{"formula": "CuZnAs", "sg": "P63mc", "case": "(11-20) surface, 4.1 Å film", "xc": "hybrid DFT (HSE06)", "ionization potential [eV]": 6.2}
{"formula": "LiRaAgAs2", "sg": "I-4m2", "xc": "DFT-PBEsol", "lowest optical phonon at the zone centre (negative if imaginary) [cm⁻¹]": 39.72}
{"formula": "SrPd6Sb4", "sg": "P-6m2", "case": "K substituting for Sr, 1 in 6", "xc": "DFT-PBEsol", "lattice constant a [Å]": 7.623, "lattice constant c [Å]": 4.234, "mean distance from the doped site to its 12 nearest neighbours [Å]": 3.383, "change in volume per atom [%]": -0.009}
{"formula": "SbNbSe4", "sg": "C2/m", "case": "sheet, 2 layers", "xc": "DFT-PBEsol", "work function [eV]": 5.3}
{"formula": "monoclinic WO₃", "sg": "No. 14", "case": "Na_{W} (site 2 of 2), 1 in 8", "xc": "DFT (r2SCAN)", "calculated widest gap near the Fermi level [eV]": 0.808, "calculated gap between filled and empty levels [eV]": 0.808, "measured": "undoped WO3 (P21/c): band gap 2.8 eV (approximate)"}
{"formula": "MgPd2Zn", "sg": "Immm", "xc": "optB88-vdW", "density of states within about 0.4 eV of the Fermi level [states/eV per atom]": 0.231}
{"formula": "TaZn₃", "sg": "No. 194", "case": "(0001) surface plane, 11.1 Å film", "xc": "vdW-DF3-opt1", "remark": "doubtful: it includes the strain energy of another functional's geometry", "surface energy [J/m²]": 2.1}
{"formula": "Ti₂Ni₂AlBi", "sg": "No. 122", "case": "(110) surface plane, 6.2 Å film", "xc": "hybrid DFT (HSE06)", "work function [eV]": 4.0}